DFT results

| Crystal | Space group | Case | Method | Result |
|---|---|---|---|---|
| Sn3GeTe4 | R3m | neutral Te vacancy, Te-rich | r2SCAN+rVV10 | formation energy 2.05 eV |
| Zr₃Ni | Cmcm | - | r²SCAN | mean energy of a set of vacancies 1.71 eV |
| Ta₃W₄N₉ | P-31m | - | r²SCAN | formation energy -0.79 eV/atom |
| TaNi4IrAuTe2 | C2/m | - | r²SCAN | net magnetic moment 0.00 μB/atom |
| Li₈Zn₂As₂Se₃ | R-3m | - | r2SCAN+rVV10 | bulk modulus 44 GPa |
| YbAgInGa | Pnma | no spin | r²SCAN | volume 21.4 Å³/atom |
| Cu6RhO8 | P-1 | - | r²SCAN | density 6.39 g/cm³; energy above competing phases 81 meV/atom; cohesive energy 4.16 eV/atom; states at Fermi level 0.30 per eV per atom |
| β-Al₂TiO₅ | - | - | DD-r2SCANH | calculated band gap 6.03 eV |